Calculated properties

We ran r²SCAN on La2UO6 (Immm) and found that its energy of formation is -3.67 eV/atom.
When Au4Tl3 (R-3m, #166) is calculated with r²SCAN, the volume is 22.9 Å³/atom.
When rock-salt sodium hydride is calculated with r²SCAN+rVV10, the energy of formation is -0.30 eV/atom. Experimentally, it has a formation enthalpy of -13.6 kcal/mol, or -0.295 eV/atom (298 K).
When Ca2NiAs (Amm2, #38) is calculated with r²SCAN, the largest atomic moment is 0.08 μB, the magnetisation is 0.05 T and the size of the spin polarisation at Fermi level is 9 %.